monoclinic Tl₂AgCrCl₆ in C2/m was studied in r2SCAN+U+rVV10, where its volume equals 24.5 Å³ per atom.